DFT results

Crystal & Symmetry & Functional & Result \\
\hline
Al$_{3}$Ir$_{4}$Mo & P4/mmm & HSE06 hybrid DFT & cell volume per atom 13.9 Å³/atom \\
Bi$_{2}$MgTe$_{4}$ & R-3m & GFN1-xTB (tight binding) & elastic modulus C$_{44}$ 13.97 GPa; isotropic Poisson ratio (VRH) 0.376 \\